Task: estimate the PBEsol+DMFT result for tetragonal VCu (No. 123).
Answer: largest long-lived d-shell local moment in the paramagnetic state 0.408 μB, largest instantaneous d-shell magnetic moment 1.960 μB and quasiparticle mass renormalization 1.363